Simulation summary

hafnium zirconate (HfZrO$_4$) (space group Pc, no. 7), $\mathrm{Al_{Hf}}$-$\mathrm{H_{i}}$ complex, polar orthorhombic phase, Hf and Zr in alternate (001) planes, charge -1, spin 1/2, about C1 symmetry, nucleus: H with 1 O at 0.98 Å and 1 Zr at 2.46 Å, part of the defect, 3.0 Å from the atom with the most spin | PBEsol on HSE06 geometries (remark: this charge is never the stable one) | isotropic ¹H hyperfine coupling a 2.24 MHz | axial ¹H hyperfine coupling b (A∥ = a + 2b) 1.18 MHz | net spin on the atom (in its Voronoi cell) 0.002 electrons
alpha-germanium, $\mathrm{C_{Ge}}$-$\mathrm{H_{i}}$ complex, at the measured lattice, charge 0, spin 1/2, about C3v symmetry, nucleus: H with 1 C at 1.11 Å, part of the defect, 2.17 Å from the atom with the most spin | hybrid DFT (HSE06) | isotropic ¹H hyperfine coupling a -24.1 MHz | axial ¹H hyperfine coupling b (A∥ = a + 2b) 18.4 MHz | net spin on the atom (in its Voronoi cell) 0.137 electrons | net s spin on the atom (in its PAW sphere) -0.005 electrons | net p spin on the atom (in its PAW sphere) 0.010 electrons
cubic yttrium sesquioxide, $\mathrm{H_{i}}$-$\mathrm{H_{i}}$ complex, charge -1, spin 1/2, about C3 symmetry, nucleus: H with 6 O at 2.40 to 2.54 Å and 4 Y at 2.45 to 2.49 Å, part of the defect and with the most spin | DD-PBE0 on HSE06 geometries (remark: this charge is never the stable one) | isotropic ¹H hyperfine coupling a 1152 MHz | axial ¹H hyperfine coupling b (A∥ = a + 2b) 0.92 MHz | net spin on the atom (in its Voronoi cell) 0.633 electrons
BN (space group F-43m), Mg on B's site next to interstitial H, charge -1, spin 1/2, about C3v symmetry, nucleus: H with 3 B at 1.61 Å, 1 Mg at 1.67 Å and 3 N at 1.83 Å, part of the defect and with the most spin | PBEsol on HSE06 geometries (remark: this charge is never the stable one) | isotropic ¹H hyperfine coupling a 1137 MHz | axial ¹H hyperfine coupling b (A∥ = a + 2b) 1.10 MHz | net spin on the atom (in its Voronoi cell) 0.446 electrons